According to r²SCAN, an O vacancy with added 2 H near the interface of amorphous HfO2 on amorphous Al2O3 (0.1 Å into the amorphous Al2O3 from interface 1) (remark: one site in one model; a lower structure may be missing; the passivant doesn't stay bonded at the defect; includes a wider rearrangement of the stack; not checked against measurements) has a BE (positive if bound) vs. 2 separate interstitial H 4.6 Å into a-Al2O3, EF set at the a-HfO2 VBM of 0.51 eV.